Simulation summary

| crystal | symmetry | theory | remark | ΔH_mix relative to K2NiCl5 (I4mm) and Cs2NiCl5 (I4mm) [meV/atom] |
|---|---|---|---|---|
| CsKNiCl5 | Imm2, orthorhombic | PBEsol+SOC | doubtful: it includes the strain energy of another functional's geometry | 9.748 |